Calculated properties

r²SCAN+D3(BJ) run on rhombohedral Li4TaBiNb2O12 (R3, No. 146), [0001] axis strained uniaxially by -1.5% finished: CBM effective mass = 2.37 m₀
GGA-PBEsol run on trigonal MgZn5S4Te2 (P3m1, No. 156), (0001) in-plane biaxial strain of +4.5%, no out-of-plane cell relaxation (remark: doubtful: the gap is so narrow that the bands may be inverted) finished: CBM effective mass = 0.12 m₀
GGA-PBE run on monoclinic InGaAl5As7 (Cm, No. 8), uniaxial [010] strain of +2%, laterally clamped finished: CBM effective mass = 0.07 m₀
GGA-PBE run on monoclinic GeSi2 (Cm, No. 8), [001] axis strained uniaxially by +0.75% finished: CBM effective mass = 0.29 m₀
GGA-PBE run on GeSc2Se2Te2 (Imm2), -2.4% uniaxial strain along [001] finished: CBM effective mass = 0.45 m₀
r²SCAN run on monoclinic ordered Ga0.125Al0.875P (Pm, No. 6), [010] axis strained uniaxially by +1% (remark: doubtful) finished: CBM effective mass = 0.32 m₀
GGA-PBEsol run on tetragonal calcium metatantalate (P42/mnm, No. 136) (remark: doubtful) finished: CBM effective mass = 2.34 m₀
r²SCAN+D3(BJ) run on orthorhombic AlB6N7 (Fmm2, No. 42) finished: CBM effective mass = 0.51 m₀
r²SCAN run on orthorhombic titanium orthosilicate (Pmn21, No. 31) finished: CBM effective mass = 1.24 m₀
PBE+D3(BJ) run on NaCl-type strontium monoselenide, [001] axis strained uniaxially by +2.4% (remark: doubtful) finished: CBM effective mass = 0.39 m₀
GGA-PBEsol run on InGa2Al2As5 (R3m) (remark: doubtful: the gap is so narrow that the bands may be inverted) finished: CBM effective mass = 0.04 m₀
rev-vdW-DF2 run on hexagonal ordered W0.5Mo0.5Te2 (P-6m2, No. 187), shear strain of +1.2% between the [1-100] and [0001] directions (remark: doubtful) finished: CBM effective mass = 0.46 m₀